Calculated properties

Q: What does LAK give for cubic ordered Mg₀.₅Zn₀.₅RbF₃ (space group Fm3̄m, No. 225) (remark: doubtful: it includes the strain energy of another functional's geometry)?
A: The energy of formation is -3.32 eV/atom.

Task: estimate the OFR2 result for tetragonal SrZn₂AlSi (space group I4mm, No. 107).
Answer: density of states within about 0.2 eV of the Fermi level 0.235 states/eV per atom

Q: What does MACE-MPA-0 (machine-learned potential) give for orthorhombic Si₂GeP₄ (space group Imma, No. 74)?
A: The bulk modulus is 101 GPa.

Q: What does rVV10 give for monoclinic RhGaBr₆ (space group C2, No. 5)?
A: The volume is 27.5 Å³/atom.

Q: What does GGA-PBEsol give for tetragonal TaNbSn (space group I4mm, No. 107) (remark: without LO-TO splitting)?
A: The top optical phonon is 214 cm-1.

Q: What does GGA-PBEsol give for kesterite Cu₂ZnGeTe₄ ((110)-plane biaxial strain: +0.5%) (remark: without LO-TO splitting)?
A: The top optical phonon is 210 cm-1.

Q: What does GGA-PBEsol give for rhombohedral CaCuF₆ (space group R3̄, No. 148) (+1.6% (0001) biaxial strain, out-of-plane dimension fixed)?
A: The spin polarisation near the Fermi level is 99.98 %, the largest spin moment on one atom is 0.518 μB, the energy relative to the unstrained cell is 0.713 meV/atom and the mean in-plane stress, positive in tension is 0.473 GPa.

Q: What does DFT-LDA give for CuPbF6 (space group R-3) (remark: doubtful: it includes the strain energy of another functional's geometry)?
A: The energy of formation is -1.85 eV/atom.

Task: estimate the rVV10 result for trigonal Bi₄Sb₂Se₃ (space group P3̄m1, No. 164).
Answer: elastic constant C13 29.14 GPa, elastic constant C33 54.44 GPa, elastic constant C44 32.51 GPa and Poisson's ratio (Hill average) 0.252

Task: estimate the GGA-PBEsol result for GaBP2 (space group P3m1) (-1% uniaxial strain along [1-100]).
Answer: volume 15.5 Å³/atom

Q: What does GGA-PBEsol give for Sr2LaYAg2Se6 (space group Cm)?
A: The bulk modulus is 52 GPa.

Task: estimate the HSEsol result for Fe6AlGaSi4 (space group I4/mmm) (+3% uniaxial strain along [001]).
Answer: volume 10.4 Å³/atom

Task: estimate the r²SCAN+D3(BJ) result for 1T-zirconium disulphide.
Answer: volume 22.7 Å³/atom

Q: What does DD-RSH-CAM+SOC give for Mg4SeTe3 (space group I-42m) (-1.6% biaxial strain in the (001) plane)?
A: The computed band gap is 3.43 eV.

Task: estimate the MACE-MPA-0 (machine-learned potential) result for ScTl2InCl6 (space group R3) (+1.5% uniaxial strain along [1-100]).
Answer: energy relative to the unstrained cell 0.283 meV/atom and uniaxial stress, positive in tension 0.178 GPa

Task: estimate the GGA-PBEsol result for tetragonal Cs₂TeO₄ (caesium tellurate) (space group I4̄2m, No. 121) (in the Rb₂TeO₄ lattice).
Answer: lowest optical phonon at the zone centre (negative if imaginary) -51.60 cm⁻¹, mean electronic relative permittivity 2.361, long-wavelength refractive index (mean over directions) 1.536 and birefringence (extraordinary less ordinary index) -0.016

Task: estimate the HSE result for orthorhombic Pd₃Sn (space group Pmmn, No. 59) (in the Cu₃Sn lattice).
Answer: computed band gap 0.00 eV

Q: What does PET-OMat-S (machine-learned potential) give for tetragonal TiNi₃Al₂ (space group P4/mmm, No. 123)?
A: The shear modulus (Hill average) is 42.26 GPa, the Young's modulus (Hill average) is 116.2 GPa, the elastic constant C11 is 164.6 GPa, the elastic constant C12 is 152.3 GPa, the elastic constant C13 is 140.8 GPa and the elastic constant C33 is 200.4 GPa.

When unstrained ZrC (Fm-3m) is measured, the zone-centre TO phonon is 13 THz, or 434 cm⁻¹ (zone-centre optical mode, TO and LO not distinguished).
Q: What does SG4 give for B1 zirconium(IV) carbide (under uniaxial strain of +2% in the [111] direction) (remark: without LO-TO splitting)?
A: The top optical phonon is 450 cm-1.

Q: What does MACE-MPA-0 (machine-learned potential) give for tetragonal ordered TiZrGe₀.₅Si₀.₅ (space group P4mm, No. 99)?
A: The bulk modulus is 117 GPa.

Q: What does r²SCAN give for rhombohedral Sn₃S (space group R3̄c, No. 167)?
A: The density of states within about 0.2 eV of the Fermi level is 0.490 states/eV per atom.

Task: estimate the GGA-PBEsol result for monoclinic Pb₂CdS₂Se (space group Cm, No. 8) (remark: doubtful).
Answer: mean electronic relative permittivity 14.10 and long-wavelength refractive index (mean over directions) 3.755

Q: What does MACE-MPA-0 (machine-learned potential) give for LaBiAl2O6 (space group R3)?
A: The lowest optical phonon at the zone centre (negative if imaginary) is 96.35 cm⁻¹.

Q: What does rMS-RPBEl give for CoAl2Si (space group P63/mmc)?
A: The energy of formation is -0.26 eV/atom.